DFT results

We ran PBE on ordered Ta0.5Nb0.5Ru [P4/mmm, no. 123] and found that its resistivity times mean free path, ρλ (mean over directions) is 7.811 10⁻¹⁶ Ω m², its resistivity times mean free path, ρλ (in the basal plane) is 7.998 10⁻¹⁶ Ω m², its resistivity times mean free path, ρλ (along c) is 7.461 10⁻¹⁶ Ω m², its Poisson's ratio (Hill average) is 0.341, its longitudinal speed of sound in a polycrystal is 5.311 km/s and its transverse speed of sound in a polycrystal is 2.608 km/s. We ran LDA on In2Al4N5P [P3m1, no. 156] and found that its density of states within about 0.4 eV of the Fermi level is 0.045 states/eV per atom. We ran PET-OMat-S (machine-learned potential) on W2Ni [I4/mmm] and found that its volume is 14.6 Å³/atom. We ran PW91 on Ir2PtNiSi4 [Pm] (+2.4% biaxial strain in the (100) plane, other dimensions held) and found that its theoretical band gap is 0.00 eV. When Li8S3O [Pm-3m] (+2.25% biaxial strain in the (001) plane, other dimensions held) is calculated with PBE, the mean electron mass is 0.46 m_e. When FeNbO4 [Cmmm] (spins alternating (010) planes) is calculated with LAK, the largest spin moment on one atom is 4.169 μB. We ran PBE on Cu3F2Br4 [I4/mmm, no. 139] and found that its energy of formation is -0.71 eV/atom. We ran PBE+U on ordered Ba0.75Ca0.25MnO3 [R32, no. 155] and found that its largest spin moment on one atom is 3.480 μB.